Computed values

A neutral Mg_Zn center (site 2 of 2) in ordered Mg₀.₂Hg₀.₄Zn₀.₄S (No. 160) (30-atom cell, from the pure elements) was studied in DFT (r2SCAN), where its defect formation energy equals -1.44 eV. Within DFT (PBEsol), a neutral V_Pt center in NbMo₅Pt₂ (No. 115) (32-atom cell, from the pure elements) is found to have a defect formation energy of 3.72 eV. A neutral La_Sr center in SrLa₂InN (No. 123) (30-atom cell, from the pure elements) was studied in optB88-vdW (remark: doubtful: it includes the strain energy of another functional's geometry), where its defect formation energy equals -0.25 eV. A neutral V_P center in RbPS₃ (No. 71) (40-atom cell, from the pure elements) was studied in DFT (r2SCAN), where its defect formation energy equals 2.26 eV.